Simulation summary

Compound; System; Functional; Remark; Adsorption energy of the intact molecule, negative when bound [eV]
amorphous SiO2 with 4.1 OH per nm²; "diethylzinc adsorbed on a full inhibitor layer of (dimethylamino)trimethylsilane (bound by SiMe3(NMe2) + H* → SiC3H9* + C2H7N; 2.8 per nm²), 1.45 nm² cell"; r²SCAN+rVV10; "not checked against measurements; one patch of a glass that a learned potential made; the slab has a lower form"; -0.58
bare Ru(0001); "(cyclopentadienyl)tris(dimethylamido)hafnium adsorbed on a full inhibitor layer of butanal (bound by butanal → C4H7O* + ½ H2; 3.8 per nm²), 1.57 nm² cell"; optB88-vdW//r²SCAN+rVV10; not checked against measurements; -0.96
a-Si3N4 with 4.3 NH2/nm² and 4.3 NH/nm²; "tetrakis(dimethylamido)hafnium adsorbed on a full inhibitor layer of CF3COOH (bound by CF3COOH + NH2* → C2O2F3* + NH3; 3.4 per nm²), 1.16 nm² cell"; ωB97M-V//r²SCAN+rVV10; "not checked against measurements; one patch of a glass that a learned potential made; the slab has a lower form"; -0.90